Simulation summary

amorphous Si$_{3}$N$_{4}$ with 4.3 NH$_{2}$ and 4.3 NH per 100 Å² of surface, reaction [CH3O3S]* + MoO2Cl2 → Cl* + [CH3O3S]MoO2Cl at a full inhibitor layer of methanesulfonic acid (bound by MeSO3H + NH2* → CH3SO3* + NH3; 3.4 per nm²), cell footprint 1.16 nm², gas pressure set to 10 Pa by transition-state theory on rev-vdW-DF2//r2SCAN+rVV10 (remark: not checked against measurements; from a constrained structure, not a true saddle; its edge-sharing tetrahedra may be unusually reactive; one patch of a glass that a learned potential made; the slab has a lower form; with estimated vibrations) → base-10 logarithm of the unimolecular rate constant from the adsorbed state in s⁻¹ at 400 °C -4.9
low-cristobalite SiO$_{2}$(101) carrying 4.9 surface-bound Cl per nm², reaction aniline → NHPh* + H* (by N-H scission, opening one of the surface's Si-O bonds), cell footprint 1.63 nm², gas pressure set to 10 Pa by transition-state theory on rev-vdW-DF2//r2SCAN+rVV10 (remark: this method missed its lab check on sticking probabilities; with estimated vibrations) → base-10 logarithm of the unimolecular rate constant from the adsorbed state in s⁻¹ at 250 °C -5.1
clean Ru(0001) surface, reaction Ru(C6H6)(chd) → Ru(chd)* + C6H6* (Ru(C6H6)(chd) = (benzene)(1,3-cyclohexadiene)ruthenium) at a full inhibitor layer of bis(dimethylamino)dimethylsilane (bound by SiMe2(NMe2)2 → SiC6H17N2* + ½ H2; 1.9 per nm²), cell footprint 1.57 nm², gas pressure set to 10 Pa by transition-state theory on optB88-vdW//r2SCAN+rVV10 (remark: not checked against measurements; a higher saddle may lie on the way; an unconfirmed saddle; the inhibitors move aside, over an unknown barrier; with estimated vibrations) → base-10 logarithm of the unimolecular rate constant from the adsorbed state in s⁻¹ at 250 °C 0.6
a-Ta$_{2}$O$_{5}$ slab with 4.7 surface OH per nm², reaction AcOH → OAc* + H* (by O-H scission; AcOH = acetic acid), cell footprint 1.27 nm², gas pressure set to 10 Pa by transition-state theory on optB88-vdW//r2SCAN+rVV10 (remark: r2SCAN+rVV10 missed its lab check on sticking probabilities; one patch of a glass that a learned potential made; the slab has a lower form; with estimated vibrations) → base-10 logarithm of the unimolecular rate constant from the adsorbed state in s⁻¹ at 250 °C 9.1
clean W(110) surface, reaction SiH3(NSi2H6) → SiH3* + NSi2H6*, cell footprint 1.13 nm², gas pressure set to 10 Pa by transition-state theory on rev-vdW-DF2//r2SCAN+rVV10 (remark: this method missed its lab check on sticking probabilities; with estimated vibrations) → base-10 logarithm of the unimolecular rate constant from the adsorbed state in s⁻¹ at 250 °C 7.9
hydroxylated monoclinic ZrO$_{2}$($\bar{1}$11) facet bearing 4.5 bridging OH groups per square nanometer, reaction O-[C3H9Si]* + Hf(NMe2)4 → O-Hf(NMe2)3* + [C3H9Si]NMe2 (Hf(NMe2)4 = tetrakis(dimethylamido)hafnium) at a full inhibitor layer of (dimethylamino)trimethylsilane (bound by SiMe3(NMe2) + H* → SiC3H9* + C2H7N; 3.0 per nm²), cell footprint 1.33 nm², gas pressure set to 10 Pa by transition-state theory on optB88-vdW//r2SCAN+rVV10 (remark: not checked against measurements; from a constrained structure, not a true saddle; with estimated vibrations) → base-10 logarithm of the unimolecular rate constant from the adsorbed state in s⁻¹ at 250 °C -35.0
amorphous Al2O3 with 7.2 OH per nm², reaction O-H* + AlMe2(OiPr) → O-AlMe2* + iPrOH (AlMe2(OiPr) = isopropoxodimethylaluminium) at a full inhibitor layer of bis(dimethylamino)dimethylsilane (bound by SiMe2(NMe2)2 + H* → SiC4H12N* + C2H7N; 1.8 per nm²), 1.11 nm² cell, gas at 10 Pa by transition-state theory on optB88-vdW//r2SCAN+rVV10 (remark: not checked against measurements; one patch of a glass that a learned potential made; the slab has a lower form; with estimated vibrations) → base-10 logarithm of the unimolecular rate constant from the adsorbed state in s⁻¹ at 250 °C 0.4
clean Cu(111) surface, reaction Hf(NMe2)4 → Hf(NMe2)3* + NMe2* (Hf(NMe2)4 = tetrakis(dimethylamido)hafnium) at a full inhibitor layer of benzotriazole (bound by benzotriazole → C6H4N3* + ½ H2; 4.7 per nm²), less one molecule per cell,, cell footprint 1.48 nm², gas pressure set to 10 Pa by transition-state theory on rev-vdW-DF2//r2SCAN+rVV10 (remark: not checked against measurements; from a constrained structure, not a true saddle; the inhibitors move aside, over an unknown barrier; with estimated vibrations) → base-10 logarithm of the unimolecular rate constant from the adsorbed state in s⁻¹ at 250 °C -19.5
OH-covered Cu$_{2}$O(100) (5.6 bridging OH per nm²), a model for native Cu oxide, reaction O-H* + Ru(tmm)(CO)3 → O-Ru(CO)3(tmm·H)* (Ru(tmm)(CO)3 = tricarbonyl(trimethylenemethane)ruthenium) at a full inhibitor layer of butylphosphonic acid (bound by BuPO3H2 + OH* → PC4H10O3* + H2O; 5.6 per nm²), less one molecule per cell,, cell footprint 1.43 nm², gas pressure set to 10 Pa by transition-state theory on HSE06-D3(BJ)//r2SCAN+rVV10 (remark: not checked against measurements; from a constrained structure, not a true saddle; the reference layer relaxed to a lower form; with estimated vibrations) → base-10 logarithm of the unimolecular rate constant from the adsorbed state in s⁻¹ at 250 °C -40.4
clean Mo(110) surface, reaction MoO2Cl2 → MoO2Cl* + Cl* at a full inhibitor layer of methanesulfonic acid (bound by MeSO3H → CH3SO3* + ½ H2; 5.9 per nm²), cell footprint 1.54 nm², gas pressure set to 10 Pa by transition-state theory on optB88-vdW//r2SCAN+rVV10 (remark: not checked against measurements; from a constrained structure, not a true saddle; the inhibitors move aside, over an unknown barrier; the top may be a constrained point on the way into the layer; with estimated vibrations) → base-10 logarithm of the unimolecular rate constant from the adsorbed state in s⁻¹ at 400 °C 3.5
bare TiN(100), reaction [C2H6N]* + Mo(C6H6)2 → [C2H6N]Mo(C6H6)* + C6H6 at a full inhibitor layer of bis(dimethylamino)dimethylsilane (bound by SiMe2(NMe2)2 → SiC4H12N* + C2H6N*; 1.1 per nm²), 1.78 nm² cell, gas at 10 Pa by transition-state theory on optB88-vdW//r2SCAN+rVV10 (remark: not checked against measurements; from a constrained structure, not a true saddle; its electronic state is in doubt; the true top may be higher; with estimated vibrations) → base-10 logarithm of the unimolecular rate constant from the adsorbed state in s⁻¹ at 250 °C -6.5
a-HfO$_{2}$ slab with 6.7 surface OH per nm², reaction Ru(tmm)(CO)3 → Ru(tmm)(CO)2* + CO (Ru(tmm)(CO)3 = tricarbonyl(trimethylenemethane)ruthenium) at a full inhibitor layer of trimethoxy(propyl)silane (bound by Si(nPr)(OMe)3 + H* → SiC5H13O2* + CH4O; 2.5 per nm²), cell footprint 1.19 nm², gas pressure set to 10 Pa by transition-state theory on ωB97M-V//r2SCAN+rVV10 (remark: not checked against measurements; from a constrained structure, not a true saddle; one patch of a glass that a learned potential made; with estimated vibrations) → base-10 logarithm of the unimolecular rate constant from the adsorbed state in s⁻¹ at 250 °C -35.7